First-principles data

a-C:H with 36 at.% H (modeled as C96H54), reaction C=C + HF → C(F)-CH of one molecule with one C=C bond, at one 1.32 Å bond picked as typical, with the attacked C bonded to 3 C, and the double bond's other C to 3 C at angles of 116° and 126° to the bond, in the product by r2SCAN+rVV10 (remark: the glass is a bond-switching model) → partial charge of the attacked carbon from Bader analysis 0.47 e, Bader charge of the double bond's other C 0.03 e, Bader charge of the fluorine from the molecule -0.66 e, AIM charge on the hydrogen atom being transferred 0.04 e